V2MoWO8 [#1] by GGA-PBE → largest spin moment on one atom 1.621 μB
PrYAl4 [#216] by GGA-PBE → lattice constant a 7.947 Å
Ga2AsSb [R3m], neutral As-on-Sb antisite (site 1 of 2), 32-atom cell by GGA-PBEsol → density of states within about 0.4 eV of the Fermi level 0.044 states/eV per atom
barium iron niobate [#123], Vac_Ba^{0}, 30 atoms/cell by HSEsol (remark: not the ground state) → net spin moment of the cell 13 μB, largest spin moment on one atom 3.689 μB
Al3As2Sb [P3m1], (11-20) surface, 8.3 Å film by GGA-PBEsol → electron affinity 4.3 eV
GeSi5C2 (11-20) [#160], thickness t = 6.5 Å by GGA-PBEsol → electron affinity 4.5 eV
manganese sulfide [#166], Vac_Mn^{0}, 28 atoms/cell by GGA-PBEsol (remark: doubtful: the moment doesn't fit the electron count, so bands are partly filled on this k-mesh) → net spin moment of the cell 4.159 μB, largest spin moment on one atom 3.911 μB
Na2LiAlH6 [Fm-3m], Ag substituting for Li, 1 in 4 by HSE06@PBE → calculated widest gap near the Fermi level 2.251 eV, calculated gap between filled and empty levels 2.251 eV
Cu2SnBi [#187] by GGA-PBEsol → formation energy 0.0 eV/atom
Li4Mg2SiGeO8 [#6] by rigid-ion Morse (force field) → volume 11 Å³/atom
calcium diazenide [#139], C_N, 10% C doping by r²SCAN → density of states within about 0.4 eV of the Fermi level 0.421 states/eV per atom
Cu3Au-type PtNi3 (111), thickness t = 4.2 Å by GGA-PBE → mean distance to the nearest neighbour 2.513 Å, distance between the film's outermost nuclei 2.131 Å, shortest distance between two atoms 2.491 Å
La8SnPb5 [#82] by WC → density of states within about 0.4 eV of the Fermi level 0.701 states/eV per atom, energy of mixing from La4Pb3 and La4Sn3 in the I-43d structure 0.003 meV/atom
TiNb5CrWC4 [#6] by GGA-PBEsol → density 8.552 g/cm³, mean distance to the nearest neighbour 2.104 Å, lattice constant a 4.827 Å, lattice constant b 3.044 Å, lattice constant c 10.53 Å, β of the conventional cell 91.28 °
Au2CdHfSn2 (11-20) [#160], thickness t = 4.6 Å by revPBE (remark: doubtful: it includes the strain energy of another functional's geometry) → surface energy 0.8 J/m2
Sb3As [#166] by HSEsol → calculated band gap 0.0 eV